Within DFT-HSE06, interstitial H near the interface of orthorhombic Hf0.5Zr0.5O2(100) on amorphous SiO2 (2.3 Å into the orthorhombic Hf0.5Zr0.5O2 from interface 1, bonded to 1 O at charge +1, bonded to 1 Si at charge -1) (remark: one site in one model; a metastable level; the H stays a proton, with its electrons on the stack's own atoms; its depth differs with its charge; this method missed its lab check) is found to have a 0/-1 trap level above the valence band edge of amorphous SiO2 of 2.35 eV and a trap depth below the conduction band of amorphous SiO2, 0/-1 transition of 5.12 eV. Within DFT-HSE06, an Al vacancy near the SiO2/Al0.25Ga0.75N interface, polar faces of Al0.25Ga0.75N (interface 2: N-polar Al0.25Ga0.75N(000-1) against SiO2, site 1.4 Å into Al0.25Ga0.75N with 4 N neighbours) (remark: one site in one model; the defect moves or rebonds away from this site; includes a wider rearrangement of the stack; not converged with the cell's size; this method missed its lab check) is found to have a +2/+1 trap level above the valence band edge of amorphous SiO2 of 2.14 eV and a trap depth below the conduction band of amorphous SiO2, +2/+1 transition of 5.33 eV.